compound & space group & case & method & remark & result & lab value \\
\hline
ReGe$_{2}$ & C2/m & - & r²SCAN+D3(BJ) & - & calculated energy band gap 0.00 eV & - \\
SbPO$_{4}$ & P2$_{1}$/m & - & MACE-MPA-0 (machine-learned potential) & doubtful & ΔH$_{f}$ -2.03 eV atom⁻¹ & - \\
In$_{2}$AsSb(100) & Pmn2$_{1}$ & thickness t = 4.5 Å & PET-OMat-S (machine-learned potential) & - & surface energy per unit area 0.32 J/m² & - \\
B2AsSb & R3m & (11-20) surface, 3.5 Å film & rSCAN & doubtful: it includes the strain energy of another functional's geometry & surface energy per unit area 0.93 J/m² & - \\
rhombohedral Bi(0001) & - & thickness t = 11.6 Å & DFT-PBEsol & - & surface energy per unit area 0.28 J/m² & Bi (phase not stated): mean surface energy 0.501 J/m² (509 to 518 K) \\
Sn$_{2}$GeSi(11$\bar{2}$0) & R3m & d$_{slab}$ = 8.6 Å, hydrogen termination & RPBE & - & electron affinity 3.47 eV & - \\
Mo$_{2}$S$_{3}$Se & P3m1 & V$_{Se}^{0}$ defect, pure-element reservoirs, 24-atom supercell & PET-MAD-S 1.6+D3(BJ) (machine-learned potential) & - & energy of formation 2.51 eV & - \\
Al$_{4}$RuMo(100) & Cmmm & thickness t = 4.5 Å & DFT-PBE & - & average nearest-neighbor distance 2.609 angstrom; extent of the slab's atomic coordinates along the surface normal 2.667 angstrom; shortest interatomic distance 2.582 angstrom & - \\